First-principles data

crystal & space group & theory & result \\
\hline
Ga$_{2}$GeS$_{24}$V$_{12}$ & Imm2 & DFT-r2SCAN & closest Ge–S contact distance 2.25 Å; closest V–S contact distance 2.28 Å; closest Ga–S contact distance 2.29 Å \\
AlMoZr & Amm2 & DFT-r2SCAN & 4d-projected local density of states at the Fermi level per eV per zirconium atom 1.19; 4d-projected local density of states at the Fermi level per eV per molybdenum atom 0.77; 3p-projected local density of states at the Fermi level per eV per aluminum atom 0.31 \\
CoInSc & Cmcm & DFT-r2SCAN & Fermi-level density of states 0.33 per eV per atom \\
Bi$_{3}$Mg$_{4}$ & I$\bar{4}$3d & r2SCAN+rVV10 & density of states at the Fermi level with spin-orbit coupling 0.43 per eV per atom \\